Formula  Case  Theory  Remark  ¹¹⁵In C_Q [MHz]  EFG asymmetry parameter η
non-crystalline InGaZnO4 formed by cooling at 270 kelvin per picosecond  In atom (with a share of the trapped electrons; neighbours O at 2.08, 2.13 and 2.29 Å; nearest metal In at 3.08 Å; 1.74 Å from the defect) at an O vacancy (charge 0; the missing O was bonded to 2 In and 1 Ga; nearest metals In at 1.7 Å, In at 2.1 Å, Ga at 2.4 Å, Ga at 3.1 Å and Ga at 3.4 Å)  LAK on r²SCAN geometries  such values missed their lab check, which had only other elements; a learned potential made the glass; the structure isn't a minimum in HSE06  258  0.86